First-principles data

FeSi-type CoGe, Si(Ge) center, substitution level 1/16 by PBE -> lattice constant a 4.624 Å, mean distance from the doped site to its 13 nearest neighbours 2.629 Å, change in volume per atom -0.797 %
MoSi4W (Cmmm) by PBE -> volume 13.6 Å³ per atom
rutile GeO2, V(Ge)× center, 24-atom cell, Ge-rich growth conditions by PET-OMat-S (machine-learned potential) -> formation energy 10.99 eV
zinc-blende ZnSe (F-43m), (110) surface, 6.0 Å film by HSE06 -> ionization potential 6.28 eV [experimental value: ionisation energy 6.82 eV ((110) face, photothreshold)]
Ge2SeSnTe2 (P3m1), (11-20) slab, film thickness 6.3 Å by PBE -> ionization potential 4.85 eV
wurtzite GaAs (P63mc), (10-10) surface, 3.4 Å film by LDA -> mean distance to the nearest neighbour 2.395 Å, distance between the film's outermost nuclei 1.791 Å, shortest distance between two atoms 2.395 Å
AlNi, (110) surface slab, with a thickness of about 12 Å by PBEsol -> calculated band gap 0.00 eV
Mo2STe7W2 (Pm), 2D sheet, 2-layer slab by optB88-vdW (remark: doubtful) -> work function 4.51 eV
B2CrFe (Pmc21), (010) slab, film thickness 12.2 Å by PBEsol -> calculated band gap 0.00 eV
CNNb2 (P3m1), (11-20) slab, film thickness 9.8 Å by PBE -> density of states within about 0.2 eV of the Fermi level 0.559 states/eV per atom
Se2Sn, 2D sheet by HSE06 -> calculated widest gap near the Fermi level 1.488 eV, calculated gap between filled and empty levels 1.488 eV
MnP-type NiSi (Pnma), (100) slab, film thickness 13.0 Å by r2SCAN -> surface energy 2.36 J/m²